DFT results

Task: estimate the mBEEF result for the (010) surface of ytterbium nickel carbide (YbNiC₂) (Amm2) (4.5 Å film) (remark: doubtful: it includes the strain energy of another functional's geometry).
Answer: specific surface energy 1.87 J m-2

Q: What does r2SCAN give for the (101) surface of K2MnCl4Br2 (I4/mmm) (17.0 Å film)?
A: The specific surface energy is 0.09 J m-2.

Task: estimate the HSE06 result for the (110) surface of Mg₃HfNi₄ intermetallic (P4/mmm) (8.7 Å film) (remark: doubtful: it includes the strain energy of another functional's geometry).
Answer: specific surface energy 1.34 J m-2

Q: What does r2SCAN give for the (010) surface of BaSrCrO4 (P21/m) (14.4 Å film)?
A: The specific surface energy is 0.59 J m-2.

Q: What does r2SCAN give for the (100) surface of Ti2MoGa2 (P4/mbm) (13.5 Å film)?
A: The specific surface energy is 2.42 J m-2.

Q: What does PBEsol give for the (100) surface of Ag₂Zn₃Ga₂ intermetallic (C2/m) (17.3 Å film)?
A: The specific surface energy is 1.01 J m-2.

Q: What does r²SCAN+rVV10 give for the (010) surface of zirconium titanium nitride (ZrTiN) (C2/m) (6.3 Å film)?
A: The specific surface energy is 2.58 J m-2.

Q: What does PBEsol give for the (11-20) surface of SrAlSiH (P3m1) (16.8 Å film)?
A: The specific surface energy is 1.03 J m-2.

Task: estimate the LDA result for the (110) surface of Nb₂CrMn intermetallic (Fm-3m) (6.5 Å film) (remark: doubtful: it includes the strain energy of another functional's geometry).
Answer: specific surface energy 3.20 J m-2

Task: estimate the BEEF-vdW result for a beta-barium fluorozirconate(110) slab (6.3 Å film) (remark: doubtful: it includes the strain energy of another functional's geometry).
Answer: specific surface energy 0.24 J m-2

Task: estimate the HSEsol result for the (010) surface of Rb2AgTaS4 (Fddd) (16.9 Å film) (remark: doubtful: it includes the strain energy of another functional's geometry).
Answer: specific surface energy 0.20 J m-2

Q: What does optB86b-vdW give for the (010) surface of strontium metasilicate (SrSiO₃) (Pna2₁) (16.9 Å film) (remark: doubtful: it includes the strain energy of another functional's geometry)?
A: The specific surface energy is 0.69 J m-2.